Calculated properties

We ran r2SCAN with HSE06 band edges on the V(O) defect in cesium nitrite in P3₁21 (atomic chemical potentials pinned by the products of host decomposition) and found that its formation energy for EF in the middle of the band gap is 0.99 eV. We ran r2SCAN on a (10-1)-oriented AlYBa₂O₅ surface in P2₁/c (a half-occupied layer of Ba termination above Ba, O, O, YO₂, Al₂O₂, YO₂, O, O, Ba and 2 Ba, from the bulk band edges) and found that its valence band maximum below the vacuum level is 3.36 eV. We ran HSE06 on a (11-1)-oriented zirconium titanate surface in P2/c (2 O termination above O, from the bulk band edges) and found that its valence band maximum below the vacuum level is 8.45 eV. We ran r2SCAN on a (10-1)-oriented TiZrCa₂Ge₂O₁₀ surface in P-1 (O termination above Ti, from the bulk band edges) and found that its valence band maximum below the vacuum level is 7.13 eV.